First-principles data

According to r2SCAN, In3GaP3As (space group #8) has a mean distance from the As site to its 4 nearest neighbours of 2.596 Å.
At the HSE06 level, LiZnAsO4 (space group #82) (remark: doubtful: two programs disagree under PBEsol) shows a mean distance from the As site to its 4 nearest neighbours of 1.686 Å.
At the r2SCAN+D3(BJ) level, Cu2SbAsS8 (space group #5) shows a mean distance from the As site to its 4 nearest neighbours of 2.169 Å.
At the r2SCAN level, Ga2Al2N3As (space group #8) shows a mean distance from the As site to its 4 nearest neighbours of 2.282 Å.
At the r2SCAN level, InGa2AlN2As2 (space group #6) shows a mean distance from the As site to its 4 nearest neighbours of 2.430 Å.
At the r2SCAN level, In4N3As (space group #6) shows a mean distance from the As site to its 4 nearest neighbours of 2.536 Å.
At the HSE06 level, InGa3As4 (space group #6) shows a mean distance from the As site to its 4 nearest neighbours of 2.509 Å.
According to r2SCAN, In3AlN3As (space group Cm) has a mean distance from the As site to its 4 nearest neighbours of 2.487 Å.